Simulation summary

When gaseous FeI(CO)2 (name: dicarbonyliodoiron) is calculated with PBE0-D3(BJ)//ωB97X-D3(BJ), the electronic energy of the doublet relative to the quartet is 0.42 eV.

We ran DFT-HSE06 on interstitial H near the a-HfO2/a-In2O3 interface (depth of 0.9 Å in amorphous HfO2 from interface 2, 1 O neighbor(s) in charge state +1, 2 In neighbor(s) in charge state -1) (remark: one site in one model) and found that its net spin moment (charge state -1) is 0.00 μB, its length of the H atom's shortest bond, to In (charge state -1) is 1.879 Å and its intrinsic atomic orbital (IAO) charge of the H atom (charge state -1) is -0.19 e.

When the reaction SbH3(g) → SbH2* + H* (dissociative adsorption) at the two atoms of one dimer (bare Ge and bare Ge) on clean Si(001)-2×1 (2.36 nm² cell) is calculated with r2SCAN+rVV10 (remark: this method missed its lab check on barriers; a barrierless path may exist), the activation barrier (from the adsorbed state) is 0.66 eV, the transition-state energy (relative to the separated reactants) is -0.27 eV and the reverse barrier is 1.80 eV.

We ran HISS on a substitutional nitrogen impurity (N_O) in amorphous In-Ga-Zn-O of composition In:Ga:Zn = 1:1:2 (O site with bonds to Ga (1.86, 1.88 Å) and Zn (1.99 Å) before defect formation, εF at the CBM, μ = ½E(N2) and ½E(O2)) (remark: a learned potential made the glass; not checked against measurements, and a related check on crystals missed; one site in one model; includes a lasting rearrangement of the glass) and found that its formation energy (charge +1) is 6.69 eV.

We ran PBE0-D3(BJ)//ωB97X-D3(BJ) on the gas-phase dissociative electron attachment e⁻ + nBuNH2 → nPr + CH2NH2⁻ (parent molecule: butylamine) (remark: not checked against measurements) and found that its thermochemical threshold energy at 0 K is 3.99 eV.

When the aqueous cleavage of the Ta-O bond of TaO(OH)2-OTaO(OH)2 (a cluster model of Ta2O5) by NH3 (3 further explicit waters, etchant at 1 mol/L, a path on which the metal first binds the new group) is calculated with ωB97M-V/C-PCM//B3LYP-D4 (remark: this method missed its lab check; includes the metal's uptake of water; the metal may hold too few waters; forms with a further bridge, which can be much lower, were left out), the Gibbs energy of the reactant complex relative to the separated reactants (25 °C) is -113.0 kJ/mol, the Gibbs energy of the first transition state relative to the separated reactants (Ta-N forms, 25 °C) is -50.5 kJ/mol, the Gibbs energy of the intermediate relative to the separated reactants (with the bond whole and a new group other than water on the metal, 25 °C) is -124.5 kJ/mol, the Gibbs energy of the second transition state relative to the separated reactants (Ta-O breaks, 25 °C) is -38.6 kJ/mol and the Gibbs energy of the product complex relative to the separated reactants (25 °C) is -90.2 kJ/mol.

We ran DFT-r2SCAN on tetragonal Ir3Si (I4/mcm) and found that its lattice constant a is 5.245 Å and its lattice constant c is 7.980 Å. When Ir3Si (I4/mcm) is measured, a = 5.22, c = 7.95 Å (U3Si type).

We ran DFT-r2SCAN on an O atom (bonded to 2 In and 1 Ga; 3.44 Å from the defect) at an O vacancy holding two H (charge +2; as one H on metal and a hydroxyl; the missing O was bonded to 3 In; nearest metals In at 1.8 Å, In at 2.3 Å, In at 2.3 Å, In at 3.2 Å and In at 3.6 Å) in amorphous In-Ga-Zn oxide (In:Ga:Zn = 10:1:1) (remark: not checked against measurements; a learned potential made the glass; without the cell's charged background, about 0.2 eV higher per unit of positive charge; with the core hole its sign may differ) and found that its initial-state O 1s binding-energy shift (relative to its element's mean in the defect-free film) is -0.16 eV and its initial-state O 1s binding-energy shift (relative to the same atom without the defect) is 0.04 eV.

When the reaction O-H* + AlMe3 → O-AlMe2* + CH4 (AlMe3 = trimethylaluminium) on a-SiO2 slab with 4.1 surface OH per nm² (in-plane cell area 1.45 nm², pressure of the gas 10 Pa) is calculated with transition-state theory on HSE06-D3(BJ)//r2SCAN+rVV10 (remark: not checked against measurements; one patch of a glass that a learned potential made; the slab has a lower form), the Arrhenius activation energy of desorption of the gaseous product (250 °C) is 0.13 eV and the log10 of the rate constant of desorption of the gaseous product in s⁻¹ (250 °C) is 11.6.

We ran HSE06 on r2SCAN geometries on an O atom (bonded to 3 Ga; 2.96 Å from the defect) (the lower in coupling of 2 such) at an O vacancy (charge 0; the missing O was bonded to 3 Ga; nearest metals Ga at 1.3 Å, Ga at 1.7 Å, Ga at 3.0 Å, Ga at 3.2 Å and Ga at 3.3 Å) in a-Ga2O3 (remark: such values missed their lab check; a learned potential made the glass; includes a lasting rearrangement of the glass) and found that its quadrupole coupling C_Q of ¹⁷O is 5.37 MHz.

We ran DFT-r2SCAN on an In atom (neighbours O at 2.00, 2.11, 2.17, 2.24 and 2.25 Å; nearest metal Ga at 3.09 Å; 2.81 Å from the defect) at interstitial H (charge +1; as a hydroxyl; nearest metals Zn at 2.4 Å, Ga at 2.5 Å, In at 2.8 Å, In at 2.9 Å and Zn at 2.9 Å) in a-InGaZnO4 (remark: not checked against measurements; a learned potential made the glass; includes a lasting rearrangement of the glass; without the cell's charged background, about 0.2 eV higher per unit of positive charge; with the core hole its sign may differ) and found that its initial-state In 1s binding-energy shift (relative to its element's mean in the defect-free film) is 0.18 eV and its initial-state In 1s binding-energy shift (relative to the same atom without the defect) is 0.36 eV.

We ran transition-state theory on ωB97M-V//r2SCAN+rVV10 on MoO2Cl2 adsorbed on a full inhibitor layer of (dimethylamino)trimethylsilane (bound by SiMe3(NMe2) + H* → SiC3H9* + C2H7N; 2.7 per nm²) on amorphous WO3 with 4.1 × 10¹⁴ OH/cm² (model of W native oxide) (in-plane cell area 1.46 nm², pressure of the gas 10 Pa) (remark: not checked against measurements; one patch of a glass that a learned potential made; with estimated vibrations) and found that its log10 of the equilibrium fractional coverage by the intact molecule, ignoring reactions (400 °C) is -10.0.

We ran rev-vdW-DF2 on Pt in place of one Si atom 2.7 Å below the Si-terminated hexagonal MoSi2(10-11) surface and found that its height of Pt above the clean surface's top atoms is -2.56 Å, its displacement of Pt from the lattice site is 0.19 Å, its distance from Pt to the nearest Si is 2.54 Å, its distance from Pt to the nearest Mo is 2.62 Å, its Bader charge of Pt is -1.16 e and its largest displacement of a host atom is 0.25 Å.

When wurtzite Al0.75Sc0.25N with 8.33% Ca and 8.33% Zr on the cation sublattice (fully relaxed, single Al28Sc12Zr4Ca4N48 SQS) is calculated with DFT (LDA) (remark: the same calculation in r2SCAN+rVV10 missed its lab check), the optical permittivity perpendicular to c is 5.67 and the optical permittivity along c is 5.98.

When Na_B in cubic BN (q = -2) is calculated with DFT-HSE06, the distance from Na to N (the 4 nearest N) is 1.87 Å and the stretching force constant between Na and N (the 4 nearest N) is 19.7 eV/Å².

We ran DFT-r2SCAN on an O atom (bonded to 1 In, 1 Ga and 2 Zn; 2.93 Å from the defect) at an O vacancy holding one H (charge +1; as H on metal; the missing O was bonded to 1 In and 2 Zn; nearest metals Zn at 1.8 Å, In at 2.0 Å, Zn at 3.0 Å, Zn at 3.1 Å and Ga at 3.1 Å) in amorphous multicomponent oxide with In, Ga and Zn cations in a mole ratio of 1:1:4 (remark: such values missed their lab check; a learned potential made the glass; the sign means little, as η is near 1) and found that its quadrupole coupling C_Q of ¹⁷O is -3.33 MHz and its field-gradient asymmetry η is 0.95.

When the decomposition CH3N* → CH3* + N* over Si-terminated PtSi(011), indexed with b < a < c is calculated with rev-vdW-DF2 (remark: this method missed its lab check; the surface itself rearranges), the activation barrier from the adsorbed reactant is 2.40 eV.

When a C atom (bonded to 3 H and C; one of 2 alike) of intact adsorbed acetylacetone (enol) on adsorbate-free Co(0001) (coverage = 1.19/nm2) is calculated with r2SCAN ΔSCF on r2SCAN+rVV10 geometries (remark: its lab check passed, but had no case like this), the core-level C 1s binding energy (from the Fermi level, calibrated to one measured line) is 284.60 eV.

We ran optB88-vdW//rev-vdW-DF2 on the reaction C2H4* → 2 CH2* on Si-terminated C54-TiSi2(111) (remark: the same calculation in rev-vdW-DF2 missed its lab check) and found that its activation barrier from the adsorbed reactant is 1.20 eV and its energy of the transition state relative to the gas-phase reactant is 0.43 eV.

When the reaction O-H* + RuO4 → O-RuO3(OH)* on hydroxylated ZrO2(-111) in the monoclinic phase, with 4.5 bridging OH/nm² (1.33 nm² surface unit cell) is calculated with r2SCAN+rVV10 (remark: this method missed its lab check on barriers; includes a rearrangement of the surface), the activation barrier (from the adsorbed state) is 1.02 eV.

We ran rev-vdW-DF2 on one As dopant at a first-layer Nb lattice site of the Nb(110) slab and found that its height of As above the clean surface's top atoms is -0.03 Å, its displacement of As from the lattice site is 0.03 Å, its distance from As to the nearest Nb is 2.78 Å, its Bader charge of As is -1.04 e and its largest displacement of a host atom is 0.10 Å.

When the reaction Si-O + H2O → Si-OH + H-O of one molecule with one Si-O bond in fluorosilicate glass (SiOF) with 7 atomic percent fluorine (model composition Si36F8O68) (at one 1.62 Å bond picked for a low transition state, with the attacked Si bonded to 1 F and 3 O, and the leaving O to 2 Si at an angle of 135° to the bond, with the molecule beside it, before it reacts) is calculated with r2SCAN+rVV10 (remark: the glass is a bond-switching model), the distance from the attacked Si to the leaving O is 1.62 Å, the distance from the attacked Si to the molecule's O is 3.32 Å, the distance from the molecule's O to the transferred H is 0.97 Å and the distance from the leaving O to the transferred H is 3.12 Å.

When H at an interstitial site in amorphous In-Ga-Zn oxide (In:Ga:Zn = 1:3:2 at. ratio) (sample-averaged) is calculated with r2SCAN + transition-state theory (remark: a learned potential made the glass; the activation energy is too high, to judge by measurements), the activation energy of the defect's diffusivity (charge +1, 100 to 400 °C) is 1.29 eV.

When Pt6 cluster adsorbed on the bare WC(0001) surface with W termination (most stable three-dimensional or standing geometry) is calculated with r2SCAN+rVV10, the shortest Pt-Pt distance within the cluster is 2.59 Å, the shortest distance to a surface W atom is 2.57 Å, the net Bader charge on the cluster is -3.49 e, the net Hirshfeld spin moment on the cluster is 0.0 μB and the adhesion energy against the free cluster frozen in this shape (positive if bound) is 23.17 eV.